Computed values

At the PBEsol on r²SCAN geometries level, Mn diffusing by the vacancy mechanism in hexagonal vanadium aluminium carbide in P63/mmc, hexagonal (substitutional on the Al site, paired with V_Al) (remark: not checked against measurements; activation energies built on it missed their lab check) shows a migration barrier (within the (001) plane) of 0.96 eV and a top of the highest hop in which the guest moves (above the lowest guest-vacancy pair) of 0.96 eV. At the r2SCAN level, Bi migration by the vacancy mechanism in IrAl in Pm-3m (on Ir's site, paired with a vacancy of Ir) (remark: not checked against measurements; the ideal crystal is unstable in this method; an upper bound; activation energies built on it missed their lab check) shows a migration barrier (in all three dimensions) of 4.23 eV and a top of the highest hop in which the guest moves (above the lowest guest-vacancy pair) of 1.42 eV. According to PBEsol on r²SCAN geometries, interstitial Nb diffusion in hexagonal tantalum nitride Ta5N6 in P63/mcm, hexagonal (remark: not checked against measurements; may be a little too low, as the path may rely on the cell's periodic images) has a migration barrier (within the (001) plane) of 4.44 eV, a upper bound on the migration barrier (in all three dimensions) of 6.79 eV and a solution energy at the highest saddle (against bulk Nb) of 5.57 eV. At the r2SCAN level, Cu diffusing by the vacancy mechanism in cubic intermetallic Mo3Al in Pm-3n, cubic (substitutional on the Mo site, paired with V_Mo) (remark: not checked against measurements; an upper bound; activation energies built on it missed their lab check) shows a migration barrier (along [010]) of 3.17 eV, a upper bound on the migration barrier (in all three dimensions) of 3.30 eV and a top of the highest hop in which the guest moves (above the lowest guest-vacancy pair) of 1.79 eV. According to PBEsol, diffusion of the pair of substitutional B and a vacancy on Si sites in bulk fluorite CoSi2 (remark: not checked against measurements) has a migration barrier of 1.50 eV. According to optB86b-vdW on r²SCAN geometries, Ni migration by the vacancy mechanism in NbC in Fm-3m (on C's site, paired with a vacancy of C) (remark: not checked against measurements; activation energies built on it missed their lab check) has a migration barrier (in all three dimensions) of 2.58 eV and a top of the highest hop in which the guest moves (above the lowest guest-vacancy pair) of 1.92 eV. At the RPBE on r²SCAN geometries level, Cd diffusing by the vacancy mechanism in cubic hafnium(III) nitride in Fm-3m, cubic (substitutional on the N site, paired with V_N) (remark: not checked against measurements; activation energies built on it missed their lab check) shows a migration barrier (in all three dimensions) of 2.90 eV and a top of the highest hop in which the guest moves (above the lowest guest-vacancy pair) of 2.65 eV. At the RPBE level, diffusion of the pair of substitutional Si and a vacancy on Al sites along the Σ3 (111)[1-10] symmetric tilt grain boundary in CsCl-type RhAl (remark: not checked against measurements) shows a migration barrier (along [1-10]) of 1.81 eV, a migration barrier (along [11-2]) of 1.81 eV, a migration barrier in the easiest direction minus the bulk's of -0.26 eV and a migration barrier in the easiest direction minus the bulk's, plus the segregation energy of -1.39 eV. At the optB86b-vdW on r²SCAN geometries level, Ge migration by the interstitial mechanism in V2N in P-31m (remark: not checked against measurements) shows a migration barrier (within the (001) plane) of 1.77 eV, a migration barrier (in all three dimensions) of 2.69 eV and a solution energy at the highest saddle (against bulk Ge) of 6.47 eV. According to PBEsol on r²SCAN geometries, interstitial Ga diffusion in hexagonal titanium carbosilicide in P63/mmc, hexagonal (remark: not checked against measurements) has a migration barrier (within the (001) plane) of 0.22 eV, a upper bound on the migration barrier (in all three dimensions) of 8.74 eV and a solution energy at the highest saddle (against bulk Ga) of 1.32 eV. At the r2SCAN level, Zr vacancy migration in orthorhombic zirconium disilicide in Cmcm, orthorhombic (self-diffusion, lattice parameters c < a < b) (remark: not checked against measurements; a lower path may be missing; activation energies built on it missed their lab check) shows a migration barrier (within the (010) plane) of 5.25 eV and a upper bound on the migration barrier (in all three dimensions) of 5.39 eV. At the r2SCAN level, Al migration by the interstitial mechanism in NiSi2 in Fm-3m (remark: not checked against measurements) shows a migration barrier (in all three dimensions) of 1.53 eV and a solution energy at the highest saddle (against bulk Al) of 5.20 eV. At the optB86b-vdW on r²SCAN geometries level, Ca diffusing by the vacancy mechanism in hexagonal titanium aluminum carbide Ti2AlC in P63/mmc, hexagonal (substitutional on the Al site, paired with V_Al) (remark: not checked against measurements; a structure wasn't relaxed in its final electronic state; activation energies built on it missed their lab check) shows a migration barrier (within the (001) plane) of 0.79 eV and a top of the highest hop in which the guest moves (above the lowest guest-vacancy pair) of 0.41 eV. According to optB86b-vdW on r²SCAN geometries, Si migration by the vacancy mechanism in NbSi2 in P6222 (self-diffusion) (remark: not checked against measurements; activation energies built on it missed their lab check) has a migration barrier (within the (001) plane) of 0.65 eV and a upper bound on the migration barrier (in all three dimensions) of 0.76 eV. According to r2SCAN, interstitial Au diffusion in hexagonal vanadium(III) nitride in P-6m2, hexagonal (remark: not checked against measurements) has a migration barrier (within the (001) plane) of 1.13 eV, a migration barrier (in all three dimensions) of 1.40 eV and a solution energy at the highest saddle (against bulk Au) of 17.09 eV. According to RPBE on r²SCAN geometries, Pt migration by the vacancy mechanism in Ni2Al3 in P-3m1 (on Al's site, paired with a vacancy of Al) (remark: not checked against measurements; an upper bound; activation energies built on it missed their lab check) has a migration barrier (within the (001) plane) of 1.30 eV, a upper bound on the migration barrier (in all three dimensions) of 2.06 eV and a top of the highest hop in which the guest moves (above the lowest guest-vacancy pair) of 1.20 eV. At the RPBE on r²SCAN geometries level, Mn diffusing by the vacancy mechanism in hexagonal tantalum aluminum carbide Ta2AlC in P63/mmc, hexagonal (substitutional on the Al site, paired with V_Al) (remark: not checked against measurements; activation energies built on it missed their lab check) shows a migration barrier (within the (001) plane) of 0.82 eV and a top of the highest hop in which the guest moves (above the lowest guest-vacancy pair) of 0.82 eV. According to r2SCAN, Mo migration by the vacancy mechanism in TaN in P-62m (on Ta's site, paired with a vacancy of Ta) (remark: not checked against measurements; activation energies built on it missed their lab check) has a migration barrier (within the (001) plane) of 4.36 eV, a upper bound on the migration barrier (in all three dimensions) of 5.49 eV and a top of the highest hop in which the guest moves (above the lowest guest-vacancy pair) of 3.65 eV. At the RPBE on r²SCAN geometries level, Sb diffusing by the vacancy mechanism in cubic iridium in Fm-3m, cubic (substitutional on the Ir site, paired with V_Ir) (remark: not checked against measurements) shows a migration barrier (in all three dimensions) of 2.50 eV, a top of the highest hop in which the guest moves (above the lowest guest-vacancy pair) of 0.69 eV and a solute-vacancy binding energy (positive if they attract) of 0.58 eV. At the RPBE level, diffusion of the pair of substitutional Cl and a vacancy on Si sites along the coincidence interface of tetragonal MoSi2(110) with Si-terminated 3C-SiC(111) (4:9 surface unit cells, twist angle 0.1°, in-plane strain in SiC of -2% and -2.3%) (remark: the same calculation in r2SCAN missed its lab check; an idealized interface) shows a migration barrier (along [-111]) of 3.02 eV, a migration barrier (in the plane, perpendicular to [-111]) of 3.02 eV, a migration barrier in the easiest direction minus the bulk's of 1.65 eV and a migration barrier in the easiest direction minus the bulk's, plus the segregation energy of -1.26 eV. According to RPBE on r²SCAN geometries, interstitial Mn diffusion in cubic ruthenium monosilicide in Pm-3m, cubic (remark: not checked against measurements) has a migration barrier (in all three dimensions) of 0.22 eV, a solution energy at the highest saddle (against bulk Mn) of 5.88 eV, an energy of the true interstitial above the lowest form, where it takes a host atom's site of 0.00 eV and a migration barrier as a true interstitial, never resting on a host atom's site of 0.22 eV. According to PBEsol on r²SCAN geometries, Sb diffusing by the vacancy mechanism in hexagonal tantalum diboride in P6/mmm, hexagonal (substitutional on the Ta site, paired with V_Ta) (remark: not checked against measurements; activation energies built on it missed their lab check) has a migration barrier (within the (001) plane) of 5.79 eV, a upper bound on the migration barrier (in all three dimensions) of 8.04 eV and a top of the highest hop in which the guest moves (above the lowest guest-vacancy pair) of 2.01 eV. According to PBEsol on r²SCAN geometries, Ir migration by the interstitial mechanism in Ta4N5 in I4/m (remark: not checked against measurements) has a migration barrier (along [001]) of 4.83 eV, a upper bound on the migration barrier (in all three dimensions) of 4.87 eV and a solution energy at the highest saddle (against bulk Ir) of 9.16 eV. At the r2SCAN level, Sb diffusing by the vacancy mechanism in cubic nickel monoaluminide in Pm-3m, cubic (substitutional on the Al site, paired with V_Al) (remark: not checked against measurements; an upper bound; activation energies built on it missed their lab check) shows a migration barrier (in all three dimensions) of 2.39 eV and a top of the highest hop in which the guest moves (above the lowest guest-vacancy pair) of 1.80 eV. According to RPBE on r²SCAN geometries, Sc migration by the vacancy mechanism in W in Im-3m (on W's site, paired with a vacancy of W) (remark: not checked against measurements) has a migration barrier (in all three dimensions) of 1.68 eV, a top of the highest hop in which the guest moves (above the lowest guest-vacancy pair) of 0.79 eV and a solute-vacancy binding energy (positive if they attract) of 0.09 eV. According to r2SCAN, diffusion of the pair of substitutional S and a vacancy on Al sites in bulk CsCl-type RuAl (remark: not checked against measurements; the defect's lowest form includes an antisite, and might come apart; not relaxed in its magnetic state) has a migration barrier of 3.42 eV. According to PBEsol, Cu migration by the interstitial mechanism in zinc-blende GaSb in F-43m (path: the lowest for long-range travel, charge +1) (remark: not checked against measurements) has a migration barrier of 0.17 eV. At the r2SCAN level, diffusion of the pair of substitutional Sb and a vacancy on Si sites along the coincidence interface of tetragonal MoSi2(110) with Ti-terminated TiN(111) (4:9 surface unit cells, twist angle 0.1°, in-plane strain in TiN of 0.9% and 0.6%) (remark: this method missed its lab check; an idealized interface) shows a migration barrier (along [-111]) of 2.58 eV, a migration barrier (in the plane, perpendicular to [-111]) of 2.58 eV, a migration barrier in the easiest direction minus the bulk's of 1.61 eV and a migration barrier in the easiest direction minus the bulk's, plus the segregation energy of 0.30 eV. According to RPBE on r²SCAN geometries, V migration by the vacancy mechanism in MoSi2 in I4/mmm (on Mo's site, paired with a vacancy of Mo) (remark: not checked against measurements; an upper bound; activation energies built on it missed their lab check) has a migration barrier (within the (001) plane) of 5.82 eV, a upper bound on the migration barrier (in all three dimensions) of 7.97 eV and a top of the highest hop in which the guest moves (above the lowest guest-vacancy pair) of 5.24 eV. According to r2SCAN, interstitial Cu diffusion in orthorhombic disilicon dinitride oxide in Cmc21, orthorhombic (path: the lowest for long-range travel along one line, charge 0) (remark: not checked against measurements) has a migration barrier of 0.28 eV and a migration volume (positive if pressure raises the barrier) of 1.1 Å³. At the RPBE level, diffusion of the pair of substitutional Cl and a vacancy on Ti sites in bulk C54 TiSi2 (remark: not checked against measurements; the defect's lowest form includes an antisite, and might come apart; a path might leave an antisite behind) shows a migration barrier of 3.44 eV. At the PBEsol level, interstitial N diffusion in cubic indium monophosphide in F-43m, cubic (path: the lowest for long-range travel, charge +1) (remark: a change of spin could lower the barrier) shows a migration barrier of 1.02 eV.